Calculated properties

DFT (PBE) predicts that a sheet of TiSnS4 (on the lattice of ZrSnS4) has an electron affinity of 6.3 eV.
DFT (PBE) gives cubic Gd3CSb (#221) ([110], [001] shear strain component = +2.25%) a mean distance to the nearest neighbour of 2.664 Å, a shortest distance from Sb to its first shell of neighbours of 3.459 Å and a longest distance from Sb to its first shell of neighbours of 3.514 Å.
In experiments on unstrained SnO2 (P42/mnm), the band gap is 3.6 eV (bulk). DFT (PBE) predicts that tetragonal rutile tin(IV) oxide (+1.5% [001] uniaxial strain) has a computed smallest direct gap of 0.860 eV.
rev-vdW-DF2 predicts that Ta2W3 (Fmmm) has a density of states within about 0.2 eV of the Fermi level of 0.556 states/eV per atom.
DFT (PBEsol) predicts that LiFe6Ge4 (R-3m) (-1.5% biaxial strain in the (0001) plane) (remark: doubtful) has an energy relative to the unstrained cell of 7.136 meV/atom.
r2SCAN meta-GGA predicts that rock-salt erbium monosulfide (+2.4% [001] uniaxial strain) (remark: not the ground state; doubtful: the cells may be in different spin or electronic states, so their differences needn't come from the stated change) has a density of states within about 0.2 eV of the Fermi level of 1.721 states/eV per atom, a mean Fermi velocity of 1.431 10⁵ m/s, a spin polarisation near the Fermi level of -85.48 %, a largest spin moment on one atom of 2.413 μB, an energy relative to the unstrained cell of -165.4 meV/atom and a uniaxial stress, positive in tension of 2.980 GPa.
DFT-LDA gives cubic intermetallic Sn3In (#221) a density of states within about 0.2 eV of the Fermi level of 0.544 states/eV per atom and a mean Fermi velocity of 9.246 10⁵ m/s.
In the lab, Bi (R-3m) at ambient pressure shows a bulk modulus of 31 GPa (polycrystal). WC gives simple cubic Bi (Pm-3m) (at 0.5 GPa) a bulk modulus of 56 GPa.
DFT (PBEsol) predicts that Ga3AlPAs3 (Cm) has an electron effective mass of 0.08 m_e.
PBE+D3(BJ) predicts that trigonal GeSSe (#156) (+0.5% [1-100] uniaxial strain) has a volume of 21 Å³/atom.
SevenNet-0 (machine-learned potential) gives orthorhombic intermetallic AuPb2Ga2 (#41) a bulk modulus of 41 GPa.
DFT (PBEsol) predicts that monoclinic HfY2GeO7 (#8) (-0.8% [010] uniaxial strain) has a longest distance from Ge to its first shell of neighbours of 1.797 Å and a mean transverse strain of 0.242 %.
DFT (PBE) gives Li2TaNbO6 (R3) (+3.6% biaxial strain in the (0001) plane) an energy relative to the unstrained cell of 16.31 meV/atom and a mean in-plane stress, positive in tension of 6.505 GPa.
DFT (PBEsol) gives monoclinic barium lead zirconium oxide BaPbZr2O6 (#8) a shortest distance from Zr to its first shell of neighbours of 2.039 Å and a longest distance from Zr to its first shell of neighbours of 2.157 Å.
HSE06@PBE predicts that a sheet of InGaS2 (remark: doubtful) has an electron affinity of 4.3 eV.
PBE+U predicts that rhombohedral cobalt zirconium oxide CoZrO3 (#161) (same cell size and shape as MnZrO3) (remark: doubtful: the run may have ended in a false, metastable or unconverged electronic or spin state) has a largest spin moment on one atom of 2.719 μB.